{"compound": "In3Cu", "space_group": "P21/m, #11", "method": "DFT-PBEsol", "volume per atom [Å3/atom]": 21}
{"compound": "VNb3O10", "space_group": "P1, #1", "method": "PET-OMAD-S (machine-learned potential)", "volume per atom [Å3/atom]": 13}